PtCu3 (Pm-3m) (+1.2% biaxial strain in the (001) plane) was studied in DFT-HSE06, where its calculated band gap E_g equals 0.00 eV. In experiments on unstrained PtCu3 (ordered L1_2, Pm-3m), the band gap is 0 eV (metallic, no gap). tetragonal Ga2AgSbTe2 (I-4m2) was studied in DFT-r2SCAN, where its E_form equals -0.28 eV per atom. Within WC, HfSiO4 (I41/amd) (+2% biaxial strain in the (100) plane, other dimensions held) is found to have a calculated minimum direct energy gap of 5.481 eV. cubic AlCuPtTi (F-43m) was studied in DFT-PBEsol, where its lowest zone-centre optic mode frequency (negative when imaginary) equals 95.23 cm-1.